First-principles data

With binary-encounter-Bethe (BEB) theory on G0W0 levels//ωB97X-D3(BJ), we obtain for gaseous C3F8 (name: octafluoropropane) (remark: not checked against measurements) a total electron-impact ionization cross section Q_ion(200 eV) of 12.3 Å², a total electron-impact ionization cross section Q_ion(500 eV) of 8.35 Å² and a total electron-impact ionization cross section Q_ion(1000 eV) of 5.37 Å².
Calculations on gaseous CF3OCF3 (name: bis(trifluoromethyl) ether) with binary-encounter-Bethe (BEB) theory on G0W0 levels//ωB97X-D3(BJ) (remark: not checked against measurements) yield a total electron-impact ionization cross section Q_ion(200 eV) of 10.2 Å², a total electron-impact ionization cross section Q_ion(500 eV) of 6.87 Å² and a total electron-impact ionization cross section Q_ion(1000 eV) of 4.42 Å².
With binary-encounter-Bethe (BEB) theory on G0W0 levels//ωB97X-D3(BJ), we obtain for gaseous CF3CH2CF3 (name: 1,1,1,3,3,3-hexafluoropropane) (remark: not checked against measurements) a total electron-impact ionization cross section Q_ion(200 eV) of 11.0 Å², a total electron-impact ionization cross section Q_ion(500 eV) of 7.32 Å² and a total electron-impact ionization cross section Q_ion(1000 eV) of 4.67 Å².
With binary-encounter-Bethe (BEB) theory on G0W0 levels//ωB97X-D3(BJ), we obtain for gaseous B(O)Me (name: methyloxoboron) (remark: not checked against measurements) a total electron-impact ionization cross section Q_ion(200 eV) of 4.91 Å², a total electron-impact ionization cross section Q_ion(500 eV) of 2.97 Å² and a total electron-impact ionization cross section Q_ion(1000 eV) of 1.82 Å².
With binary-encounter-Bethe (BEB) theory on G0W0 levels//ωB97X-D3(BJ), we obtain for gaseous Al(O2CH)3 (name: tris(formato)aluminium) (remark: not checked against measurements) a total electron-impact ionization cross section Q_ion(200 eV) of 14.4 Å², a total electron-impact ionization cross section Q_ion(500 eV) of 9.02 Å² and a total electron-impact ionization cross section Q_ion(1000 eV) of 5.61 Å².